First-principles data

A Si atom (bonded to 2 H, and to O of the surface) of intact adsorbed SiH2 on hydroxylated α-Al2O3(0001) surface with 15.3 bridging OH groups per nm² (surface concentration Γ = 0.73 nm⁻²) was studied in r2SCAN+rVV10, where its length of the shortest silicon–hydrogen bond equals 1.52 Å, its longest Si–H bond length equals 1.53 Å, its adsorbate–surface Si–O bond length equals 1.87 Å and its height relative to the topmost heavy atom of the surface before adsorption equals 1.9 Å.